Computed values

| compound | space group | case | method | remark | result |
|---|---|---|---|---|---|
| a Si dangling bond (backed by two N and one O) near the interface of Si4O5N2 on Si(001) | - | 1.9 Å into the amorphous Si4O5N2 from interface 1, total charge 0, reaction: Si• + H2S → Si-SH + H | r2SCAN | one path at one site in one model; only H's modes are counted; not checked against measurements | zero-point energy correction to the forward activation energy, with hydrogen -0.183 eV; zero-point energy correction to the forward activation energy, with deuterium -0.129 eV; ZPVE correction to the reverse reaction barrier with H -0.004 eV; ΔZPE of the reverse barrier with deuterium -0.003 eV; zero-point energy contribution to ΔE of reaction, with hydrogen -0.179 eV; reaction-energy shift from zero-point motion for ²H -0.126 eV |
| amorphous 2:1:1 indium-gallium-zinc oxide | - | O atom (bonded to 3 In; to 4 In without the defect; 3.04 Å from the defect) at an O vacancy with one H 3.4 Å away (charge -1; as H on metal; the missing O was bonded to 3 In and 1 Zn; the metals nearest to the vacant site are Ga at 1.6 Å, In at 1.7 Å, In at 2.4 Å, Zn at 3.0 Å and In at 3.6 Å) | r2SCAN | not checked against measurements; a learned potential made the glass; metals trap two of the electrons, and in HSE06 such forms are almost never as stable as charge +1; without the cell's charged background, about 0.2 eV higher per unit of positive charge; with the core hole its sign may differ | initial-state O 1s core-level binding energy shift relative to the O average in the defect-free film -0.24 eV; initial-state oxygen 1s core-electron binding energy minus that of the same atom without the defect -0.11 eV |
| amorphous indium gallium oxide with an atomic In:Ga ratio of 1:1 | - | Ga atom (neighbours O at 1.81, 1.83, 1.83 and 1.84 Å; nearest metal Ga at 3.10 Å; 2.43 Å from the defect) at interstitial H (charge +1; as a hydroxyl; nearest metals Ga at 2.4 Å, Ga at 2.5 Å, In at 2.6 Å, In at 2.6 Å and In at 2.7 Å) | r2SCAN | such values missed their lab check; a learned potential made the glass; the sign means little, as η is near 1 | nuclear quadrupole coupling constant C_Q of ⁷¹Ga -12.4 MHz; quadrupolar asymmetry parameter η<sub>Q</sub> 0.98 |
| InAl<sub>7</sub>N<sub>8</sub> | Cm | substitutional iridium on the indium site, ordered compound, μ<sub>i</sub> set to the pure elements | r²SCAN with HSE06 band edges | not checked against measurements | formation energy with the Fermi level at midgap 3.92 eV; preferred defect charge q with the electron chemical potential at mid-gap 1 e |
| hafnon (HfSiO<sub>4</sub>) | - | defect pair of substitutional aluminum on the silicon site and substitutional aluminum on the silicon site, charge 0, atom: O with 1 O at 1.49 Å, 1 Al at 1.85 Å and 1 Hf at 2.12 Å, 1.9 Å from the defect | r²SCAN ΔSCF | such values missed their lab check | O 1s BE shift due to initial-state effects, relative to the perfect lattice 2.77 eV |
| dissociation step Mo(NH<sub>3</sub>)I<sub>3</sub>(ad) → MoI<sub>3</sub>(ad) + NH<sub>3</sub>(ad) on β-Mo<sub>2</sub>N(001) with mixed Mo/N termination | - | - | r²SCAN+rVV10//rev-vdW-DF2 | the same calculation in rev-vdW-DF2 missed its lab check; may include the slab's own magnetism; close to its periodic image, so may depend on the cell's size; no saddle, as the path falls straight to the products; further bonds break past the saddle | energy of the highest point on the proposed path relative to the adsorbed reactant 0.03 eV |
| HfZrO<sub>4</sub> | Pc | defect pair of substitutional aluminum on the hafnium site and substitutional aluminum on the hafnium site, ferroelectric orthorhombic phase with alternating (001) planes of Hf and Zr, q = -1, S = 1/2, near-C1 symmetry | PBEsol on HSE06 geometries | this charge is never the stable one | net spin magnetization summed over all Al sites -0.01 electrons; net spin magnetization summed over all Hf sites 0.00 electrons; net spin magnetization summed over all O sites 1.01 electrons; net spin magnetization summed over all Zr sites -0.01 electrons |
| the (22-43)[1-100] symmetric tilt grain boundary in hcp Zr | - | - | PBEsol | not checked against measurements; may depend on the cell's size; the boundary is a wide layer | work of separation into two free surfaces 3.28 J m⁻² |